Simulation summary

Compound; Space group; Functional; Theoretical band-gap energy [eV]
Cd2OTe; #156; HSE; 0.0